When a Mn_Cd center in cubic cadmium selenide (F4̄3m) (on 1 of 16 sublattice sites) is calculated with DFT (PBEsol) (remark: doubtful), the total magnetic moment per cell is 5.002 Bohr magnetons.
We ran HSE06 hybrid DFT on a neutral Bᵢ center in TiVO₄ (Cmmm) (24 atoms/cell) and found that its total magnetic moment per cell is 7 Bohr magnetons and its maximum site-projected spin moment is 1.272 Bohr magnetons.
When Te substituting for I (8-fold site) in Li4PbSe2I2 (P4/mmm) (1 in 8) is calculated with PBE+D3 (remark: doubtful), the total magnetic moment per cell is 0.007 Bohr magnetons and the maximum site-projected spin moment is 0.001 Bohr magnetons.
When a Li_Be center in wurtzite beryllia (P6₃mc) (doped with 6.25% lithium and biaxially strained by +2.4% in the (0001) plane) is calculated with revPBE+D3(BJ), the total magnetic moment per cell is 0.913 Bohr magnetons and the maximum site-projected spin moment is 0.229 Bohr magnetons.
When substitutional vanadium on the Cd site (site 1 of 4) in ordered CdSe₀.₂₅Te₀.₇₅ (R3m) (with 25% vanadium) is calculated with PW91, the total magnetic moment per cell is 2.959 Bohr magnetons and the maximum site-projected spin moment is 2.780 Bohr magnetons.
When an Al_Zn center in LaZnPO (P4/nmm) (-2.4% biaxial strain in the (001) plane (indexed on the ordered cell), 1 in 8) is calculated with DFT (PBE) (remark: doubtful), the total magnetic moment per cell is 0.154 Bohr magnetons and the maximum site-projected spin moment is 0.007 Bohr magnetons.
When a Mn_Ag center in LiAgGa₂Te₄ (I4̄) (on 1 of 4 sublattice sites) is calculated with r2SCAN meta-GGA, the total magnetic moment per cell is 4.08 Bohr magnetons and the maximum site-projected spin moment is 4.188 Bohr magnetons.
When a C_N center in willemite-II silicon nitride (on 1 of 16 sublattice sites) is calculated with PBE+D3(BJ), the total magnetic moment per cell is 1 Bohr magnetons and the maximum site-projected spin moment is 0.631 Bohr magnetons.
We ran HSE03 on a Pb_In center (site 1 of 2) in InGa₂N₃ (P3m1) (on 1 of 6 sublattice sites) (remark: doubtful) and found that its total magnetic moment per cell is 0.500 Bohr magnetons and its maximum site-projected spin moment is 0.084 Bohr magnetons.
When a Sn_Al center in scandium aluminate (ScAlO₃) (R3c) (on 1 of 8 sublattice sites) is calculated with DFT (PBEsol), the total magnetic moment per cell is 0.999 Bohr magnetons and the maximum site-projected spin moment is 0.291 Bohr magnetons.
We ran r2SCAN meta-GGA on N substituting for O (3-fold site) in ZnWO4 (P2/c) (6.25% N) and found that its total magnetic moment per cell is 1 Bohr magnetons and its maximum site-projected spin moment is 0.628 Bohr magnetons.
When a neutral Va_Te center (site 1 of 7) in ordered W₀.₂₅Mo₀.₇₅Se₀.₂₅Te₁.₇₅ (P3m1) (36 atoms/cell) is calculated with DFT (PBEsol), the total magnetic moment per cell is 0.000 Bohr magnetons and the maximum site-projected spin moment is 0.000 Bohr magnetons.
When a neutral Va_Cd center (site 1 of 5) in ordered CdS₀.₆Se₀.₄ (Cm) (30 atoms/cell) is calculated with PBEsol+D3(BJ) (remark: doubtful), the total magnetic moment per cell is 0.398 Bohr magnetons and the maximum site-projected spin moment is 0.096 Bohr magnetons.
We ran revPBE on a Cd_Li center (site 2 of 3) in monoclinic Li₂MnO₃ (on 1 of 12 sublattice sites) (remark: doubtful) and found that its total magnetic moment per cell is 0.000 Bohr magnetons and its maximum site-projected spin moment is 2.625 Bohr magnetons.
We ran DFT (PBEsol) on a Mn_Ni center in CoNiSi (F4̄3m) (on 1 of 8 sublattice sites) (remark: doubtful) and found that its total magnetic moment per cell is 9.789 Bohr magnetons.
When a neutral Va_Bi center in BiFe₂AlO₆ (R3) (40 atoms/cell) is calculated with AM05, the total magnetic moment per cell is 3 Bohr magnetons and the maximum site-projected spin moment is 3.728 Bohr magnetons.
We ran DFT (PBE) on a neutral Va_Sc center in ordered Sc₀.₅In₀.₅N (R3̄m) (28 atoms/cell) (remark: doubtful: the moment doesn't fit the electron count, so bands are partly filled on this k-mesh) and found that its total magnetic moment per cell is 0.835 Bohr magnetons and its maximum site-projected spin moment is 0.072 Bohr magnetons.
We ran r2SCAN meta-GGA on a P_O center in rutile-type silicon dioxide (+1% biaxial strain in the (001) plane, 1/16 doping) and found that its total magnetic moment per cell is 1 Bohr magnetons and its maximum site-projected spin moment is 0.310 Bohr magnetons.
We ran r2SCAN meta-GGA on a Sb_Co center in cobalt gallate (CoGa₂O₄) (I4₁/amd) (on 1 of 4 sublattice sites) (remark: doubtful: the moment doesn't fit the electron count, so bands are partly filled on this k-mesh) and found that its total magnetic moment per cell is 2.23 Bohr magnetons and its maximum site-projected spin moment is 2.650 Bohr magnetons.
We ran r2SCAN meta-GGA on a Ta_Hf center in hafnium dioxide (HfO₂) (P4₂/nmc) (-2% biaxial strain in the (001) plane, 1/8 doping) and found that its total magnetic moment per cell is 1 Bohr magnetons and its maximum site-projected spin moment is 0.728 Bohr magnetons.
We ran DFT (PBE) on a neutral Va_Sc center (site 1 of 3) in ordered Sc₀.₈₇₅Al₀.₁₂₅N (Cmmm) (32 atoms/cell) (remark: doubtful: the moment doesn't fit the electron count, so bands are partly filled on this k-mesh) and found that its total magnetic moment per cell is 0.530 Bohr magnetons and its maximum site-projected spin moment is 0.110 Bohr magnetons.
We ran PBE+rVV10L on a N_O center in cubic tungstic oxide (on 1 of 24 sublattice sites) and found that its total magnetic moment per cell is 1 Bohr magnetons and its maximum site-projected spin moment is 0.449 Bohr magnetons.
When a neutral Va_I center in scheelite-type KO₄I (24 atoms/cell) is calculated with DFT (PBE) (remark: doubtful: the moment doesn't fit the electron count, so bands are partly filled on this k-mesh), the total magnetic moment per cell is 3.23 Bohr magnetons and the maximum site-projected spin moment is 0.721 Bohr magnetons.
When a neutral Va_Na center in NaCrSSe (R3m) (28 atoms/cell) is calculated with DFT (PBE), the total magnetic moment per cell is 20 Bohr magnetons and the maximum site-projected spin moment is 2.740 Bohr magnetons.
We ran DFT-LDA on a neutral Mg_Cl center (site 1 of 2) in Mg₃ICl₅ (P31m) (27 atoms/cell) (remark: doubtful) and found that its total magnetic moment per cell is 0.133 Bohr magnetons and its maximum site-projected spin moment is 0.035 Bohr magnetons.
When a neutral Va_K center in antifluorite dipotassium sulfide (24 atoms/cell) is calculated with DFT (PBEsol), the total magnetic moment per cell is 1 Bohr magnetons and the maximum site-projected spin moment is 0.101 Bohr magnetons.
When a Sb_Si center (site 3 of 3) in ordered Ge₁.₅Si₁.₅N₄ (Pm) (on 1 of 6 sublattice sites) is calculated with SCAN (remark: doubtful), the total magnetic moment per cell is 0.500 Bohr magnetons and the maximum site-projected spin moment is 0.110 Bohr magnetons.
When a Pb_In center in ordered InGa₀.₅Al₀.₅O₃ (P6̄m2) (on 1 of 8 sublattice sites) is calculated with DFT (PBE) (remark: doubtful), the total magnetic moment per cell is 0.091 Bohr magnetons and the maximum site-projected spin moment is 0.024 Bohr magnetons.
We ran HSE06 hybrid DFT on a neutral H interstitial in GeBi2Sb2S7 (P3m1) (36-atom cell) (remark: doubtful) and found that its total magnetic moment per cell is 0.500 Bohr magnetons and its maximum site-projected spin moment is 0.058 Bohr magnetons.
When a neutral Va_N center in germanium(IV) nitride (Ge₃N₄) (I4̄3d) (28 atoms/cell) is calculated with PBE+D3 (remark: doubtful: the moment doesn't fit the electron count, so bands are partly filled on this k-mesh), the total magnetic moment per cell is 0.892 Bohr magnetons and the maximum site-projected spin moment is 0.065 Bohr magnetons.
We ran r2SCAN meta-GGA on a neutral Cl vacancy in K2BrCl (P4/mmm) (32-atom cell) and found that its total magnetic moment per cell is 1 Bohr magnetons and its maximum site-projected spin moment is 0.014 Bohr magnetons.
We ran DFT (PBEsol) on a Ni_Au center in AgAuO (Cmme) (on 1 of 8 sublattice sites) and found that its total magnetic moment per cell is 0.926 Bohr magnetons and its maximum site-projected spin moment is 0.662 Bohr magnetons.